First-principles data

crystal  symmetry  method  result
TlCuMnTe2Se  No. 11  r²SCAN+rVV10  mean atomic volume 24.9 Å³ per atom
Ba2HfNbN4  No. 99  r2SCAN meta-GGA  mean Ba Bader volume 25.7 Å3; mean Hf Bader volume 11.7 Å3; mean Nb Bader volume 11.5 Å3; mean N Bader volume 16.3 Å3